Simulation summary

formula & space group & method & result \\
\hline
orthorhombic MgCrBO$_{4}$ & Pnma, No. 62 & HSE & calculated band gap 5.21 eV \\
cubic EuFe$_{4}$Sb$_{12}$ (europium iron antimonide) & Im-3, No. 204 & r²SCAN & elastic constant C$_{11}$ 176 GPa; elastic constant C$_{12}$ 22.2 GPa; elastic constant C$_{44}$ 46.0 GPa \\